Simulation summary

Formula	Case	Functional	WF [eV]	lab value
(001)-oriented C54 TiSi2 surface	10.7 Å film	PBEsol	3.60	TiSi2 (Fddd): work function 3.95 eV